Computed values

monoclinic hafnium oxide, point defect Ru(Hf), total spin moment of 1 μB in the -1 charge state and 0 μB in the -2 charge state by HISS (remark: such values missed their lab check) => classical (Franck-Condon) emission energy for radiative electron capture at charge -1 0.88 eV, optical ionization energy (vertical) for electron detrapping from charge -2 2.87 eV
alpha-quartz SiO2 (P3221), Br on O's site, net spin 1 μB at charge 0 and 0 μB at charge -1 by HSE06 (remark: such energies were too low in their lab check) => classical (Franck-Condon) emission energy for radiative electron capture at charge 0 0.27 eV, optical ionization energy (vertical) for electron detrapping from charge -1 4.72 eV, Eem^vert (h⁺ capture, initial q = -1) 3.10 eV, vertical valence-band-to-defect transition energy, initial charge 0 7.56 eV